Computed values

CsGeH3 (space group P2_1/m, no. 11) was studied in r2SCAN+rVV10, where its calculated density equals 3.32 g/cm³, its E_hull (compound itself excluded from the hull) equals -83 meV atom⁻¹ and its E_coh per atom equals 2.59 eV atom⁻¹.
(SF3)(BF4) (space group P23, no. 195) was studied in r2SCAN+rVV10, where its calculated density equals 2.23 g/cm³, its E_hull (compound itself excluded from the hull) equals 19 meV atom⁻¹ and its E_coh per atom equals 4.10 eV atom⁻¹.
Within r2SCAN+rVV10, Na2HgCl4 (space group Cmmm, no. 65) is found to have a calculated density of 3.78 g/cm³, an E_hull (compound itself excluded from the hull) of 12 meV atom⁻¹ and an E_coh per atom of 2.76 eV atom⁻¹.
Zn3Ge2Te5 (space group Cm, no. 8) was studied in r2SCAN+rVV10, where its calculated density equals 5.70 g/cm³, its E_hull (compound itself excluded from the hull) equals 92 meV atom⁻¹ and its E_coh per atom equals 2.81 eV atom⁻¹.